1. wurtzite aluminum nitride, Na in an interstitial position (Na_i), lowest-energy structure on the migration pathway: DFT-HSE06 (remark: depends on the cell's size; not checked against measurements) charge-state +1 relaxation volume, Fermi level pinned to the valence band edge 9.8 Å3, defect relaxation volume in charge state +1 at EF = E_CBM 16.8 Å3
2. gas-phase dissociative ionization e⁻ + MoCl3(OMe) → MoCl3 + OCH3⁺ (rearranged) + 2 e⁻: B2GP-PLYP-D3(BJ)//ωB97X-D3(BJ) (remark: not checked against measurements) thermochemical threshold at 0 K 10.61 eV
3. cubic diamond (carbon), substitutional Cd dopant (Cd_C), q = +1, 3 unpaired spins, without phonon-carrier scattering: HSE06 (partly with r2SCAN force constants) + T-matrix and Boltzmann transport (remark: the same calculation in r2SCAN missed its lab check on dopants that give free carriers; leaves out scattering by the defect's spin or reorientation; rough, as it's largely extrapolated to long waves; from a small supercell, whose images affect the defect strongly) κL at 300 K with 1 × 10²¹ defects/cm³ 124 W m⁻¹ K⁻¹
4. AlHF adsorbed on the Al/Ni termination of NiAl(110): rev-vdW-DF2 sum of net atomic Bader charges over the adsorbate 0.49 e, adsorption-induced work function shift Δφ for a surface area of 0.94 nm² per adsorbate 0.42 eV, harmonic ν_max of the adsorbate 1638 1/cm
5. zinc telluride [#216], 60° perfect dislocation, b = 1/2⟨110⟩, line direction ⟨110⟩, slip plane (111), lowest-energy core found, periodic dislocation dipole, core separation 20 Å: HSE06 on r2SCAN geometries (remark: not checked against measurements; a split core, whose energy depends on the cell) total dislocation energy per unit length, core plus elastic, averaged over the Te and Zn cores 0.688 eV/Å
6. thiophene adsorbed on amorphous Al2O3 with 7.2 OH per nm², molecularly adsorbed at 0.90 per nm²: RPBE-D3//r2SCAN+rVV10 (remark: not checked against measurements; one small patch, and a learned potential made the glass; the surface is metastable, as it has a lower form; a bond of the surface opens) adsorption energy (negative if bound) -0.74 eV
7. SiHCH3 adsorbed on the Si-terminated Mo5Si3(110) surface: rev-vdW-DF2 (remark: some starts fell apart, so it may be short-lived) shortest interfacial Si–Mo bond, adsorbate Si to surface Mo 2.40 Å, nearest-neighbor distance from adsorbate Si to surface Si 2.46 Å, shortest interfacial H–Mo bond, adsorbate H to surface Mo 1.83 Å, intra-adsorbate C–H bond length 1.10 Å, intra-adsorbate C–Si bond length 1.87 Å, intra-adsorbate Si–H bond length 1.65 Å
8. amorphous SiO2 with 4.1 Si-CH3 groups/nm², F atom (in a molecule with no bond to the surface; bonded to C; one of 6 alike) of intact adsorbed hexafluoroacetylacetone (enol), adsorbate coverage of 0.69 per nm²: r2SCAN ΔSCF on r2SCAN+rVV10 geometries (remark: its lab check passed, but had no case like this; one small patch, and a learned potential made the glass; at best metastable, as a reacted form is lower) fluorine 1s ionisation energy referred to the adsorbate-free surface's vacuum level after calibration against a single measured line 693.35 eV
9. beta-silicon nitride, O in an interstitial position (O_i), charge +1, C1 symmetry, atom: the defect's O, with 1 N and 1 Si as neighbours: DFT-r2SCAN maximum eigenvalue of the atom's 3×3 on-site Hessian block (all other atoms frozen) 63.1 eV/Å², self-force constant along the middle principal axis with the rest of the lattice frozen 13.3 eV/Å², minimum principal value of the onsite force-constant tensor Φii (all other atoms clamped) 5.93 eV/Å²
10. Si–F bond cleavage in Si(OH)2F-F via acid hydrolysis with H3O⁺ in water, 3 additional explicit water molecules, 1 M etchant, associative pathway, not the lowest path found: ωB97M-V/C-PCM//B3LYP-D4 (remark: this method missed its lab check; probably too high, as the hydronium must stay beside the bond) activation free energy at 25 °C (largest rise from the reactants or any earlier minimum) 106.2 kJ mol⁻¹
11. InGaZnO4 with an amorphous structure, O atom (bonded to 1 Ga and 3 Zn; to 1 Ga and 2 Zn without the defect; 3.57 Å from the defect) at an O vacancy holding one H (charge +1; as H on metal; the missing O was bonded to 1 In, 1 Ga and 2 Zn; nearest metals Ga at 1.9 Å, In at 2.3 Å, Zn at 2.6 Å, Zn at 3.1 Å and In at 3.6 Å): DFT-r2SCAN (remark: such values missed their lab check; a learned potential made the glass; includes a lasting rearrangement of the glass) nuclear quadrupole coupling constant C_Q of ¹⁷O 3.00 MHz, quadrupole asymmetry parameter η 0.74
12. Ga2O3 with an amorphous structure, Ga atom (neighbours O at 1.87, 1.90, 1.92, 1.93 and 2.25 Å; nearest metal Ga at 3.01 Å; 3.04 Å from the defect) at interstitial H (charge 0; as H on metal; nearest metals Ga at 1.8 Å, Ga at 2.5 Å, Ga at 2.5 Å, Ga at 2.8 Å and Ga at 3.0 Å): HSE06 on r2SCAN geometries (remark: a learned potential made the glass; this method's Ga and In couplings were 30 to 70% too small in two measured radicals; the isotropic part lacks core polarization; this form is never the stable one in HSE06) ⁶⁹Ga isotropic HFC constant -11.2 MHz, principal hyperfine parameter Aii(⁶⁹Ga), smallest by absolute value -10.7 MHz, principal ⁶⁹Ga HFCC (middle in magnitude) -11.4 MHz, principal ⁶⁹Ga hyperfine coupling constant of largest magnitude -11.5 MHz